r²SCAN+rVV10 run on TaN(100) (cubic, clean, distorted), Al atom (bonded to 3 C, and to N of the surface) of intact adsorbed AlEt3, surface concentration Γ = 0.65 nm⁻² (remark: the thin slab distorts; the surface is metastable, as it has a lower form) finished: shortest bond length Al-C = 1.97 Å, longest bond length Al-C = 2.07 Å, bond length Al-N (to the surface) = 1.89 Å, height above the adsorbate-free surface's top heavy atom = 1.9 Å